First-principles data

[GGA-PBEsol] InSc2Y2N5 in C2/m, neutral N vacancy (VN) (next to 2 Sc and 4 Y), 30-atom host supercell, chemical potentials taken from the elemental phases: formation energy = 3.8 eV
[AM05] ordered Ga0.8Al0.2As in R3m, neutral Ga antisite on the Al site (GaAl), 40-atom host supercell, chemical potentials taken from the elemental phases (remark: doubtful: it includes the strain energy of another functional's geometry): formation energy = 0.1 eV
[MACE-MPA-0 (machine-learned potential)] Al5NbTi2 in Pmm2, neutral Nb antisite on the Al site (NbAl) (site 2 of 5), biaxially strained by -3% in the (100) plane (tetragonal {100}), cell of 32 atoms, relative to the elemental phases: formation energy = 0.9 eV
[PET-OMat-S (machine-learned potential)] 1T-PtSe2 in P-3m1, neutral Pt vacancy, 27-atom cell, Pt-rich (remark: doubtful: it includes the strain energy of another functional's geometry): formation energy = 2.0 eV
[revTPSS] ReIrLi2O6 in R-3, neutral Re vacancy (VRe), 40-atom host supercell, chemical potentials taken from the elemental phases (remark: doubtful: it includes the strain energy of another functional's geometry): formation energy = 7.4 eV
[r²SCAN] 2H-SiC, neutral Si vacancy (VSi), +1.5% biaxial (0001) strain, 36-atom supercell, C-rich conditions (remark: doubtful: it includes the strain energy of another functional's geometry): formation energy = 7.3 eV
[PBE+D3(BJ)] WMo3S4Se4 in P3m1, neutral S vacancy (site 1 of 4), 36-atom cell, from the pure elements: formation energy = 3.6 eV
[r²SCAN] HfTaNbC3 in Imm2, neutral Ta vacancy, 30-atom cell, from the pure elements: formation energy = 5.4 eV
[GGA-PBEsol] Co2RhTa in P4/mmm, neutral Rh vacancy (VRh), 32-atom host supercell, chemical potentials taken from the elemental phases: formation energy = 2.9 eV
[LDA] TiPN3 in Amm2, neutral P vacancy (VP), 30-atom host supercell, chemical potentials taken from the elemental phases (remark: doubtful: it includes the strain energy of another functional's geometry): formation energy = 5.3 eV
[MACE-MPA-0 (machine-learned potential)] α-IrNa2O3, neutral Na vacancy (VNa) (site 3 of 3), 36-atom host supercell, chemical potentials taken from the elemental phases: formation energy = 1.9 eV
[AM05] α-InCuSe2, neutral Cu antisite on the In site (CuIn), 32-atom host supercell, chemical potentials taken from the elemental phases: formation energy = 1.5 eV
[PBE+D3(BJ)] ReMo3S8 in Pmm2, neutral S antisite on the Mo site (SMo) (site 3 of 3), 24-atom host supercell, chemical potentials taken from the elemental phases: formation energy = 5.7 eV
[rev-vdW-DF2] WMoSe4 in P-6m2, neutral W-on-Mo antisite, 24-atom cell, from the pure elements (remark: doubtful: it includes the strain energy of another functional's geometry): formation energy = 0.4 eV
[PET-OMat-S (machine-learned potential)] AlGa2P3 in P3m1, neutral Al vacancy (VAl) (site 1 of 2), 36-atom host supercell, chemical potentials taken from the elemental phases: formation energy = 4.8 eV
[LDA] ordered Ga0.25Al0.75N in Cm, neutral Li interstitial (Li_i), 32-atom host supercell, chemical potentials taken from the elemental phases (remark: doubtful: it includes the strain energy of another functional's geometry): formation energy = 2.9 eV
[GGA-PBEsol] ordered Cd0.5Zn0.5S in P3m1, neutral Cd antisite on the Zn site (CdZn) (site 2 of 2), 32-atom host supercell, chemical potentials taken from the elemental phases: formation energy = 0.3 eV
[GGA-PBEsol] Ti3SrBa2O9 in Amm2, neutral O vacancy (VO) (site 1 of 6), 30-atom host supercell, chemical potentials taken from the elemental phases: formation energy = 5.3 eV
[GGA-PBEsol] RuWN in P4/nmm, neutral N vacancy (VN), 24-atom host supercell, chemical potentials taken from the elemental phases: formation energy = 0.7 eV
[GGA-PBEsol] ordered Hf0.5Zr0.5O2 in P-4m2, neutral Zr interstitial (Zr_i), 24-atom host supercell, chemical potentials taken from the elemental phases (remark: doubtful: it includes the strain energy of another functional's geometry): formation energy = 2.7 eV
[PET-OMat-S (machine-learned potential)] Ti3MoAl8 in Imm2, neutral Al vacancy (site 1 of 8), 24-atom cell, from the pure elements: formation energy = 1.8 eV
[rev-vdW-DF2] Hf3S5Se in P3m1, neutral Se vacancy (VSe), 36-atom host supercell, chemical potentials taken from the elemental phases (remark: doubtful): formation energy = 3.7 eV
[SevenNet-l3i5+D3(BJ) (machine-learned potential)] ordered Ga0.5Al0.5P in P-4m2, neutral P vacancy (VP), 32-atom host supercell, chemical potentials taken from the elemental phases: formation energy = 3.4 eV
[SevenNet-l3i5 (machine-learned potential)] NbSi3C4 in P3m1, neutral C vacancy (VC) (site 2 of 4), 32-atom host supercell, chemical potentials taken from the elemental phases: formation energy = 2.8 eV